r2SCAN+U+rVV10 gives Cl9Mo2Rb3 (space group No. 194) an electron occupation of the 4p subshell per rubidium atom of 6.0, a centre of gravity of the occupied Rb 4p states with respect to the top of the valence band of -9.35 eV, an electron occupation of the 4d subshell per molybdenum atom of 4.6, a centre of gravity of the occupied Mo 4d states with respect to the top of the valence band of -2.68 eV, an electron occupation of the 3p subshell per chlorine atom of 5.5 and a centre of gravity of the occupied Cl 3p states with respect to the top of the valence band of -2.31 eV.
r2SCAN+rVV10 gives C5H5ClCuN3O2 (space group P21/c) an electron occupation of the 2p subshell per nitrogen atom of 3.0, a centre of gravity of the occupied N 2p states with respect to the top of the valence band of -7.29 eV, an electron occupation of the 1s subshell per hydrogen atom of 0.5, a centre of gravity of the occupied H 1s states with respect to the top of the valence band of -7.96 eV, an electron occupation of the 3p subshell per chlorine atom of 5.6 and a centre of gravity of the occupied Cl 3p states with respect to the top of the valence band of -4.22 eV.
r2SCAN predicts that BaIn2Pt2 (space group No. 139) has an electron occupation of the 5p subshell per indium atom of 2.1 and an occupied In 5p band center relative to the Fermi level of -3.48 eV.
r2SCAN gives Ag2Ca2Ge (space group No. 12) an electron occupation of the 4d subshell per silver atom of 9.8, an occupied Ag 4d band center relative to the Fermi level of -5.00 eV, an electron occupation of the 4s subshell per germanium atom of 1.7, an occupied Ge 4s band center relative to the Fermi level of -8.26 eV, an electron occupation of the 4p subshell per germanium atom of 3.9 and an occupied Ge 4p band center relative to the Fermi level of -2.14 eV.
r2SCAN gives WNi14Ga (space group P4/mmm) an electron occupation of the 5d subshell per tungsten atom of 5.0, an occupied W 5d band center relative to the Fermi level of -3.79 eV, an electron occupation of the 3d subshell per nickel atom of 8.8, an occupied Ni 3d band center relative to the Fermi level of -2.24 eV, an electron occupation of the 4s subshell per gallium atom of 1.3 and an occupied Ga 4s band center relative to the Fermi level of -8.08 eV.
r2SCAN+rVV10 predicts that Br2F4HfRb2 (space group No. 139) has an electron occupation of the 4p subshell per rubidium atom of 6.0, a centre of gravity of the occupied Rb 4p states with respect to the top of the valence band of -7.83 eV, an electron occupation of the 5d subshell per hafnium atom of 1.6, a centre of gravity of the occupied Hf 5d states with respect to the top of the valence band of -3.02 eV, an electron occupation of the 4p subshell per bromine atom of 5.5 and a centre of gravity of the occupied Br 4p states with respect to the top of the valence band of -0.37 eV.
r2SCAN predicts that Ba3Ga3Pd (space group No. 63) has an electron occupation of the 4p subshell per gallium atom of 2.7 and an occupied Ga 4p band center relative to the Fermi level of -1.99 eV.
r2SCAN+U gives CuNiRhO4 (space group Imma) an electron occupation of the 2p subshell per oxygen atom of 5.0 and an occupied O 2p band center relative to the Fermi level of -4.26 eV.
r2SCAN gives Au3Ca (space group No. 59) an electron occupation of the 5d subshell per gold atom of 9.8 and an occupied Au 5d band center relative to the Fermi level of -4.41 eV.
r2SCAN predicts that PdS4Y5 (space group No. 12) has an electron occupation of the 4d subshell per yttrium atom of 2.1, an electron occupation of the 4d subshell per palladium atom of 9.2, an occupied Pd 4d band center relative to the Fermi level of -3.66 eV, an electron occupation of the 3p subshell per sulfur atom of 4.7 and an occupied S 3p band center relative to the Fermi level of -5.29 eV.
r2SCAN+rVV10 gives SrY2Se4 (space group Cmcm) an electron occupation of the 4d subshell per yttrium atom of 1.8, an electron occupation of the 4p subshell per selenium atom of 4.9 and a centre of gravity of the occupied Se 4p states with respect to the top of the valence band of -1.91 eV.
r2SCAN predicts that ScAlCr2S6 (space group R3) has an electron occupation of the 3d subshell per scandium atom of 1.6, an electron occupation of the 3p subshell per aluminum atom of 1.7, an electron occupation of the 3d subshell per chromium atom of 4.7, a centre of gravity of the occupied Cr 3d states with respect to the top of the valence band of -2.23 eV, an electron occupation of the 3p subshell per sulfur atom of 4.7 and a centre of gravity of the occupied S 3p states with respect to the top of the valence band of -2.79 eV.